Si: the Si(001) surface with 1 B, 2 Cl and 3 Si added, structure e416d8 by PBEsol -> energy from the start -2.93 eV